Simulation summary

- BeCdO₂ (#115): DFT (PBEsol) energy difference ΔE with respect to the Pmn21 phase 75.66 meV atom⁻¹
- BeZnSe₂ (#26): DFT (PBEsol) energy difference ΔE with respect to the Pmn21 phase 1.93 meV atom⁻¹